First-principles data

Q: What does PBE0-D3(BJ)//ωB97X-D3(BJ) give for the splitting of a free RuF2(NH2) molecule into neutral RuF(NH2) and F fragments (remark: not checked against measurements; a ground state's spin is unsure)?
A: The energy required to break the bond at T = 0 K is 3.85 eV.

Q: What does r2SCAN-D4//ωB97X-D3(BJ) give for the gas-phase dissociation SiClBrI2 → SiClI2 + Br (remark: not checked against measurements)?
A: The energy required to break the bond at T = 0 K is 3.57 eV.